First-principles data

compound	symmetry	functional	result
Ga₂ZnCl₆	C2/c	r2SCAN+rVV10	avg. Bader charge (Zn) 1.18 e; avg. Bader charge (Ga) 1.13 e; avg. Bader charge (Cl) -0.57 e
FeAg₂TeO₆	P2₁/c	r2SCAN+U	average Bader volume of Ag 15.2 Å³; average Bader volume of Fe 7.6 Å³; average Bader volume of Te 8.3 Å³; average Bader volume of O 11.3 Å³